LaYAl2O6 [R32] was studied in MACE-MPA-0 (machine-learned potential), where its frequency of the lowest Γ-point optical mode (negative values denote imaginary frequencies) equals -76.38 cm^-1.
Within SevenNet-0 (machine-learned potential), Pt2Ni2GeSi3 [Pm] is found to have a frequency of the lowest Γ-point optical mode (negative values denote imaginary frequencies) of 63.05 cm^-1.
Within PBE, Bi3SbPO4Cl [Cm] (biaxial ε_∥ = +2.4%, (001) plane) is found to have a cell parameter a of 12.98 Å, a b-axis lattice constant of 3.947 Å, a lattice parameter c of 7.903 Å, a D_calc of 7.371 g cm⁻³, a mean distance to the closest neighbouring atom of 2.346 Å and a shortest Bi–neighbor distance in the first coordination shell of 2.155 Å.
HfZrNb2O8 [P-4m2] (-1% biaxial strain in the (001) plane) was studied in PBE, where its ε_⊥ (normal to the (001) plane) equals 0.546 %.